PBE run on Zn2BiNbN4 (Pm) finished: electron effective mass m* = 0.63 m_0
HSE06 run on chalcopyrite MgSiN2 (I-42d), +1.6% uniaxial strain along [001], other dimensions held (remark: doubtful: it includes the strain energy of another functional's geometry) finished: E_strain = 6.953 meV/atom
PBE run on V-Au-Al compound V9Au2Al (Pmmm, No. 47) finished: magnetization M = 0.15 μ_B/atom
HSE06 run on indium gallium aluminum phosphide In2Ga2AlP5 (C2, No. 5), ordered variant in C2 (remark: doubtful: it includes the strain energy of another functional's geometry) finished: energy difference ΔE with respect to the Imm2 ordered configuration = -0.746 meV/atom
PBE run on scandium niobium telluride ScNbTe3 (R-3, No. 148) finished: length of lattice vector a = 6.792 Å, unit-cell edge length c = 20.57 Å, density = 6.313 g/cm³, avg. NN distance r_NN = 2.855 Å
PBE run on manganese gold phosphide MnAuP (P-62m, No. 189) finished: DOS within ~0.2 eV of E_F = 0.800 states/eV per atom, DOS spin polarization near E_F = -28.80 %, largest local spin magnetic moment μ_spin = 3.737 μ_B
LDA run on Ta-Ag compound Ta2Ag (I4/mcm, No. 140) finished: DOS within ~0.2 eV of E_F = 0.803 states/eV per atom
PBEsol run on manganese bismuth selenide MnBi2Se4 (C2/m, No. 12) finished: mean atomic volume = 25.5 Å3/atom
SevenNet-0+D3(BJ) (machine-learned potential) run on HfZrCl8 (P2) finished: mean atomic volume = 26.7 Å3/atom
WC run on GaAsP2, nanosheet, uniaxial Δa/a_0 = -0.75%, with a the shortest lattice vector finished: E_strain = 0.462 meV/atom, in-plane uniaxial stress (+ tensile, − compressive) = -0.579 N/m
PW91 run on Ba2AuSbTe4 (Pmmm, No. 47) (remark: doubtful) finished: DOS within ~0.2 eV of E_F = 0.273 states/eV per atom
PBEsol run on CuGe2N3 (Cmc21, No. 36) finished: DOS within ~0.4 eV of E_F = 0.047 states/eV per atom